Pca2_1 ZrO$_{2}$ (110) slab in vacuum (8 cation layers), polar axis c, with 1 × (O replaced by NH) on each face per 37 Å² cell by r2SCAN+rVV10 (remark: not checked against measurements) => average Bader charge per cation in cation layer 1 from each surface, both sides averaged 2.57 e, average Bader charge per cation in cation layer 2 from each surface, both sides averaged 2.65 e, average Bader charge per cation in cation layer 3 from each surface, both sides averaged 2.68 e, average Bader charge per cation in cation layer 4 from each surface, both sides averaged 2.68 e